Computed values

Compound	Symmetry	System	Functional	Remark	Result
o-HfO2	Pca21	complex formed by substitutional Y on the Hf site and substitutional La on the Hf site, lowest formation energy configuration for each q	HSE06	not checked against measurements	relaxation volume (charge 0) 20.3 Å³; slope of the formation energy with tensile biaxial strain in the (001) plane (charge 0) -341 meV/%; slope of the formation energy with tensile strain under uniaxial stress along [100] (charge 0) -109 meV/%
theta-Al2O3	-	Mn interstitial, lowest-energy structure on the migration pathway	PBEsol	not checked against measurements	relaxation volume (charge +2, Fermi level at the valence band top) 15.8 Å³; relaxation volume (charge +2, Fermi level at the conduction band bottom) 30.2 Å³
zinc-blende ZnS	F-43m	interstitial Pd, in the lowest form on its migration path	PBEsol	not checked against measurements	relaxation volume (charge 0) 10.0 Å³
monoclinic ZrO2	P21/c	complex formed by substitutional Ge on the Zr site and substitutional F on the O site, lowest formation energy configuration for each q	DD-r2SCAN	not checked against measurements	relaxation volume (charge +1, Fermi level at the valence band top) -1.3 Å³; relaxation volume (charge +1, Fermi level at the conduction band bottom) -1.0 Å³; slope of the formation energy with tensile biaxial strain in the (001) plane (charge +1, Fermi level at the valence band top) 163 meV/%; slope of the formation energy with tensile strain under uniaxial stress along [100] (charge +1, Fermi level at the valence band top) 47 meV/%
cassiterite (SnO2)	-	complex formed by substitutional Zn on the Sn site and substitutional Ta on the Sn site, lowest formation energy configuration for each q	HSEsol	not checked against measurements	relaxation volume (charge -1, Fermi level at the valence band top) -0.5 Å³; relaxation volume (charge -1, Fermi level at the conduction band bottom) -9.0 Å³; slope of the formation energy with tensile biaxial strain in the (001) plane (charge -1, Fermi level at the valence band top) -20 meV/%; slope of the formation energy with tensile strain under uniaxial stress along [100] (charge -1, Fermi level at the valence band top) -4 meV/%
sinoite (Si2N2O)	-	complex formed by substitutional C on the N site and substitutional C on the N site, lowest formation energy configuration for each q	r²SCAN	not checked against measurements	relaxation volume (charge +2, Fermi level at the valence band top) 2.9 Å³; relaxation volume (charge +2, Fermi level at the conduction band bottom) 24.1 Å³; slope of the formation energy with tensile biaxial strain in the (001) plane (charge +2, Fermi level at the valence band top) 115 meV/%; slope of the formation energy with tensile strain under uniaxial stress along [100] (charge +2, Fermi level at the valence band top) -27 meV/%
beta-Si3N4	-	complex formed by substitutional Mg on the Si site and substitutional B on the Si site, lowest formation energy configuration for each q	r²SCAN	not checked against measurements	relaxation volume (charge 0) 4.8 Å³
TiSi2	Cmcm	C interstitial, ground-state configuration, C adjacent to 3 Si and 2 Ti	r²SCAN	rough, from a coarse k-mesh	relaxation volume 10.7 Å³